DFT results

GFN1-xTB (tight binding) gives β-Si3N4 (P63/m) (started as P63) an energy relative to the I-43d phase of -105.7 meV atom⁻¹.